Simulation summary

1. CHCCCHCHO on Rh(100): r2SCAN+rVV10//rev-vdW-DF2 (remark: the same calculation in rev-vdW-DF2 missed its lab check) formation energy referenced to gas-phase CH4, H2O and H2 5.62 eV
2. interstitial O near the interface of orthorhombic HfO2(100) on amorphous SiO2, 5.6 Å into the orthorhombic HfO2 from interface 2, bonded to 3 Hf + 1 O at charge 0, bonded to 3 Hf at charge -2, Fermi level at the VBM of orthorhombic HfO2, against O2 molecules: DFT-HSE06 (remark: one site in one model; not checked against measurements) defect formation energy in charge state 0 1.71 eV, defect formation energy in charge state -1 4.61 eV, defect formation energy in charge state -2 6.44 eV
3. V_O defect in the interface region of HfO2 on Ge(001), 2.4 Å into the amorphous HfO2 from interface 1, the upper (001) face of Ge against HfO2, at a site bonded to 3 Hf, Fermi level at the VBM of Ge, against O2 molecules: DFT-HSE06 (remark: one site in one model; a lower structure may be missing; not checked against measurements) defect formation energy in charge state +2 2.16 eV
4. In-on-Hf substitutional defect near the amorphous HfO2/amorphous InGaZn4O7 heterointerface, a-HfO2, 2.6 Å from interface 1, 7-fold O-coordinated site, E_F = VBM of a-InGaZn4O7, μ referenced to tetragonal In and hcp Hf: DFT-HSE06 (remark: one site in one model; a hybrid's energy for a metal is a doubtful reference; not checked against measurements) defect formation energy in charge state +1 6.08 eV, defect formation energy in charge state 0 7.78 eV
5. CH3O adsorbed on Ru(10-15) precovered with 1.8 (Cp) per nm², 1.69 nm² cell: RPBE//rev-vdW-DF2 (remark: the same calculation in rev-vdW-DF2 missed its lab check on clean surfaces) formation energy referenced to gas-phase CH4, H2O and H2 0.81 eV
6. N vacancy near the interface of SiO2 on Si3N4 (model 2), 6.3 Å into the amorphous Si3N4 from interface 2, site bonded to 3 Si, E_F at the VBM of amorphous Si3N4, vs. N2 molecules: DFT-r2SCAN (remark: one site in one model; its rebonding leaves an atom further out short of a bond; not checked against measurements) defect formation energy in charge state +3 1.42 eV
7. O vacancy in the vicinity of the a-SiO2/a-La2O3 interface, 1.5 Å into the amorphous La2O3 from interface 2, site bonded to 4 La, E_F at the VBM of amorphous La2O3, vs. O2 molecules: DFT-r2SCAN (remark: one site in one model; a nearby site is lower; a lower state of another sort isn't counted; a lower structure may be missing; not checked against measurements) defect formation energy in charge state +2 0.74 eV
8. MoCpN(CO) adsorbed on Mo(110) precovered with 10.7 O per nm², 1.12 nm² of surface per periodic cell: RPBE//rev-vdW-DF2 (remark: the same calculation in rev-vdW-DF2 missed its lab check on clean surfaces; the layer rearranges into a higher form than its reference, and a lower one may exist; the layer has a lower arrangement that the search missed) formation energy relative to Mo(s), CH4(g), H2O(g), NH3(g) and H2(g) 7.33 eV, change in adsorbate binding energy from the clean surface (positive = weakened, negative = strengthened) 1.59 eV
9. SiH2CH3 adsorbed on Ru/Si-terminated CsCl-type RuSi(110) precovered with 16.5 Ru per nm², 0.97 nm² cell: optB88-vdW//rev-vdW-DF2 (remark: the same calculation in rev-vdW-DF2 missed its lab check on clean surfaces; the program warned about an electronic state) formation energy referenced to gas-phase CH4, SiH4 and H2 -1.95 eV, change in adsorbate binding energy from the clean surface (positive = weakened, negative = strengthened) -0.91 eV
10. atomic H adsorbed on Si-terminated Mo3Si(110) precovered with 14.8 Si per nm², 1.35 nm² cell: RPBE//rev-vdW-DF2 (remark: the same calculation in rev-vdW-DF2 missed its lab check on clean surfaces; the surface itself rearranges; the layer has a lower arrangement that the search missed) ΔE_form, H2(g) reference -0.17 eV, change in adsorbate binding energy from the clean surface (positive = weakened, negative = strengthened) -0.23 eV
11. CCHCHO on Pt(111): optB88-vdW//rev-vdW-DF2 (remark: the same calculation in rev-vdW-DF2 missed its lab check) formation energy referenced to gas-phase CH4, H2O and H2 3.67 eV
12. interstitial hydrogen close to the interface between Al2O3 and Al0.25Ga0.75N(0001), 5.0 Å into the Al0.25Ga0.75N from interface 2, the N face, (000-1), of Al0.25Ga0.75N against Al2O3, bonded to 1 N at charge +1, bonded to 1 Al + 2 Ga at charge -1, Fermi level at the VBM of Al0.25Ga0.75N, against H2 molecules: HISS (remark: one site in one model; not checked against measurements) defect formation energy in charge state +1 -1.37 eV, defect formation energy in charge state 0 3.11 eV, defect formation energy in charge state -1 5.59 eV